DFT results

Q: What does r²SCAN+rVV10 give for trigonal Ca2I3InTe2 (P3m1) (remark: or more)?
A: The maximum eigenvalue of the hole effective-mass tensor is 50 m0.